Calculated properties

Calculations on the decomposition of surface-bound NH<sub>2</sub>N to surface-bound NHN and hydrogen adatom on Mo(321) with harmonic transition-state theory on rev-vdW-DF2 (remark: this method missed its lab check on barriers) yield a log10 of the forward rate constant in s⁻¹ at 200 °C of 4.0, a log10 of the forward rate constant in s⁻¹ at 300 °C of 5.6, a log10 of the forward rate constant in s⁻¹ at 400 °C of 6.8 and a common logarithm of the rate constant of the back reaction in s⁻¹ per site, at 300 °C and unit coverages of -1.0.

Calculations on the reaction cyclo[CH(O)CH2CH2CHCHCH2CH2CH]* + O* → cyclo[CCH2CH2CH(O)CHCH2CH2CH]* + OH* on Ru(0001) with harmonic transition-state theory on RPBE//rev-vdW-DF2 yield a log10 of the forward rate constant in site⁻¹ s⁻¹ at 200 °C and unit coverages of 0.9, a log10 of the forward rate constant in site⁻¹ s⁻¹ at 300 °C and unit coverages of 3.1, a log10 of the forward rate constant in site⁻¹ s⁻¹ at 400 °C and unit coverages of 4.6 and a common logarithm of the rate constant of the back reaction in s⁻¹ per site, at 300 °C and unit coverages of 5.1.

Calculations on the dissociation step *CCHCHC → *CHCHC + *C on the (211) facet of Ir with harmonic transition-state theory on rev-vdW-DF2 (remark: this method missed its lab check on barriers; a much lower path may exist) yield a log10 of the forward rate constant in s⁻¹ at 200 °C of 1.0, a log10 of the forward rate constant in s⁻¹ at 300 °C of 3.1, a log10 of the forward rate constant in s⁻¹ at 400 °C of 4.6 and a common logarithm of the rate constant of the back reaction in s⁻¹ per site, at 300 °C and unit coverages of -0.3.

With harmonic transition-state theory on r²SCAN+rVV10//rev-vdW-DF2, we obtain for O loss from RhO(acac)* to give Rh(acac)* and O* on Rh(111) (acac: acetylacetonate) (remark: the same calculation in rev-vdW-DF2 missed its lab check on barriers; the slab's lower magnetic state isn't used) a log10 of the forward rate constant in s⁻¹ at 200 °C of 7.6, a log10 of the forward rate constant in s⁻¹ at 300 °C of 8.6, a log10 of the forward rate constant in s⁻¹ at 400 °C of 9.3 and a common logarithm of the rate constant of the back reaction in s⁻¹ per site, at 300 °C and unit coverages of 10.8.